Within PBE, ScBi2FeO6 in R3 is found to have a volume of 13.6 Å³/atom.

Within HSE06, Pb2TiSnO6 in Pmm2 (on the lattice of Ba2TiSnO6) is found to have a calculated band gap of 2.97 eV.

A sheet of TiS2 was studied in r2SCAN, where its electron affinity equals 5.77 eV.

Within SevenNet-l3i5 (machine-learned potential), Cd2HgS2Se in P3m1 is found to have a shear modulus (Hill average) of 14.84 GPa, a Young's modulus (Hill average) of 40.49 GPa, an elastic constant C11 of 73.56 GPa, an elastic constant C12 of 39.71 GPa, an elastic constant C13 of 35.71 GPa and an elastic constant C33 of 78.72 GPa.